Simulation summary

Calculations on gaseous AsF2⁻ (singlet, anion of: arsenic difluoride) with ωB97X-D3(BJ) yield a center-to-ligand As-F separation of 1.823 angstrom and a F-As-F bond angle of 94 degrees.
With ωB97X-D3(BJ), we obtain for gaseous AsF4⁺ (singlet, cation of: arsenic tetrafluoride) a center-to-ligand As-F separation of 1.633 angstrom, a F-As-F bond angle (min.) of 109 degrees and a maximum F–As–F valence angle of 110 degrees.